When Hg_Hf in monoclinic HfO₂ (spin-polarized, total moment 0 μB at charge state 0 and 1 μB at charge state -1) is calculated with HISS (remark: a lower electronic state was found; the host also self-traps holes; such values missed their lab check), the vertical photoionisation energy for hole release from charge state 0 is 6.55 eV.